DFT results

Task: estimate the HISS result for a Ge dangling bond (backed by two Si and one Ge) with added OH near the interface of SiO2 on relaxed Si0.75Ge0.25(001) (distance from interface 1 into the Si0.75Ge0.25: 0.9 Å) (remark: one site in one model; shallow levels aren't counted; a lower structure may be missing).
Answer: stable charge across the gap of Si0.75Ge0.25 0.00 e